Within r2SCAN+rVV10, In-doped wurtzite Al0.67Sc0.33N with In on 2.08% of cation sites (no applied stress, one SQS realization with cell contents Al31Sc16InN48) is found to have a density of 3.493 g/cm³, an effective polar phonon frequency (perpendicular to c) of 609 cm-1 and an effective polar phonon frequency (along c) of 493 cm-1.
Ti on a lattice site (Ti(Ta)) in bcc elemental tantalum was studied in PBEsol (remark: this method missed its lab check), where its change in formation energy at a hydrostatic volume change of -1.5% equals -25 meV, its change in formation energy at a hydrostatic volume change of +1.5% equals 21 meV, its change in formation energy at -2% biaxial strain in the (110) plane equals -46 meV, its change in formation energy at +2% biaxial strain in the (110) plane equals 15 meV, its change in formation energy at -1% strain under uniaxial stress along [100] equals -6 meV and its change in formation energy at +1% strain under uniaxial stress along [100] equals 3 meV.
Within transition-state theory on r2SCAN+rVV10, butyl(dimethylamino)dimethylsilane adsorbed on bare Ru(0001) (1.01 nm² cell) (remark: crowded by its periodic images) is found to have a Arrhenius activation energy of molecular desorption (250 °C) of 1.82 eV, a log10 of the prefactor of molecular desorption in s⁻¹ (250 °C) of 20.2, a log10 of the rate constant of molecular desorption in s⁻¹ (150 °C) of -1.5, a log10 of the rate constant of molecular desorption in s⁻¹ (250 °C) of 2.7, a log10 of the rate constant of molecular desorption in s⁻¹ (350 °C) of 5.5 and a log10 of the rate constant of molecular desorption in s⁻¹ (450 °C) of 7.5.
Within transition-state theory on HSE06-D3(BJ)//r2SCAN+rVV10, the reaction Si-H* + Ru(PhEt)(Et-chd) → Si-Ru(Et-chd)(PhEt·H)* (Ru(PhEt)(Et-chd) = (1-ethyl-1,4-cyclohexadiene)(ethylbenzene)ruthenium) on Si(100)-(2×1), with one H on each dimer atom (1.18 nm² cell, gas at 10 Pa) (remark: r2SCAN+rVV10 missed its lab check on sticking probabilities; a higher saddle may lie on the way; a lower path may exist; crowded by its periodic images; with estimated vibrations) is found to have a log10 of the rate constant of the reaction from the adsorbed state in s⁻¹ (250 °C) of 0.5.
the entrance-channel complex of the gas-phase MoCl5 + Si(OH)(CH3)(OSiH3)2 → Mo(OSi(CH3)(OSiH3)2)Cl4 + HCl reaction (doublet; second reactant: a molecular model of a silanol beside a methyl; surface modeled: a low-k organosilicate) was studied in ωB97X-D3(BJ), where its Mo-Cl distance (bond that the reaction breaks) equals 2.31 Å, its Mo-Cl Mayer bond order (bond that the reaction breaks) equals 1.09, its H-O distance (bond that the reaction breaks) equals 0.97 Å, its H-O Mayer bond order (bond that the reaction breaks) equals 0.89, its Mo-O distance (bond that the reaction forms) equals 2.22 Å and its Mo-O Mayer bond order (bond that the reaction forms) equals 0.29.
Within r2SCAN+rVV10, the reaction MoO2Br2 → MoO2Br* + Br* on amorphous HfO2 with 6.7 OH per nm² (1.19 nm² cell) (remark: not checked against measurements; one patch of a glass that a learned potential made; other bonds change too) is found to have a reaction energy (from the separated reactants to the adsorbed products) of -1.83 eV.
Within optB88-vdW//rev-vdW-DF2, the elementary step CHCHCC* + * → C2H2* + C2* on Mo(110) (remark: the same calculation in rev-vdW-DF2 missed its lab check) is found to have an activation barrier from the adsorbed reactant of 0.30 eV.
Within rev-vdW-DF2, the reaction Ni(EtCp)* + H* → Ni* + EtCpH* on Al/Ni-terminated NiAl(110) (EtCpH: 1-ethylcyclopentadiene) (remark: this method missed its lab check; only an estimate, as no saddle converged) is found to have an activation barrier from the separately adsorbed reactants of 2.07 eV.
Within ωB97M-V//ωB97X-D3(BJ), the gas-phase dissociation InCl(NMe2)⁺ (in loosely held pieces) → InCl + NMe2⁺ (remark: not checked against measurements; a ground state's spin is unsure; the ion is taken intact, though it has a lower isomer) is found to have a dissociation energy at 0 K of 4.00 eV.
Rh on Ga's site in InGaZnO4 (space group P2/m) (with its cations ordered, net spin 2 μB at charge 0 and 1 μB at charge -1) was studied in HSE06 (remark: such values missed their lab check), where its emission width at 0 K (hole capture at charge -1) equals 0.43 eV.
Within scalar-relativistic r2SCAN, a neutral Li atom interacting with a neutral Ar atom in vacuum (lowest state identified, negative values mean the argon end is negative) is found to have a dipole moment (0.05 Å apart) of 1.26 D, a dipole moment (0.07 Å apart) of 1.89 D, a dipole moment (0.1 Å apart) of 2.20 D, a dipole moment (0.125 Å apart) of 2.18 D, a dipole moment (0.15 Å apart) of 2.38 D and a dipole moment (0.2 Å apart) of 2.59 D.
Within rev-vdW-DF2, gaseous Sn(tBu)2(OAc)2 (from the crystal with space group P21/c, 4 formula units per primitive cell) is found to have a dipole moment of 0.30 D, a mean Sn-O bond length of 2.161 Å and a mean Sn-C bond length of 2.220 Å.
Within r2SCAN+rVV10, the etch step (*O)3Si(OH) + HCl(g) → (*O)3SiCl + H2O(g) (HCl replacing OH) on amorphous SiO2 with 1.4 free OH per nm² (at the Si that starts bonded to O at 1.62, O at 1.63, O at 1.65 and O at 1.66 Å, whose 1.62 Å bond breaks, 1.45 nm² cell) (remark: one patch of a glass that a learned potential made; one site of one small amorphous model; the surface is metastable, as it has a lower form) is found to have a length of the new Si-Cl bond in the product of 2.04 Å.
Within ωB97M-V without VV10//ωB97X-D3(BJ), gaseous SiH3 (name: silyl radical) is found to have a dipole moment of 0.11 D.
Within r²SCAN, an O atom (bonded to 4 In; 2.94 Å from the defect) (the higher in coupling of 2 such) at interstitial H (charge +1; as a hydroxyl; nearest metals In at 2.5 Å, In at 2.6 Å, In at 2.8 Å, Ga at 3.1 Å and In at 3.1 Å) in amorphous In-Ga-Zn-O (In:Ga:Zn = 4:1:1) (remark: such values missed their lab check; a learned potential made the glass; the sign means little, as η is near 1) is found to have a quadrupole coupling C_Q of ¹⁷O of 2.72 MHz and a field-gradient asymmetry η of 0.96.
Within a mean-field microkinetic model on optB88-vdW//rev-vdW-DF2 (worse than guessing on published processes), thermal ALD of Rh on Rh(111) from Rh(EtCp)(cod), then CH3CH2I, then H2 (doses: 10 Pa for 2 s then 100 Pa for 10 s then 100 Pa for 10 s, with 5 s purges, cod: 1,5-cyclooctadiene) (remark: this model missed its lab check; the model has no sink for the precursor's carbon, so any that stays limits growth; the window has gaps) is found to have a lowest temperature of the ALD window (scanned from 50 to 400 °C) of 275 °C.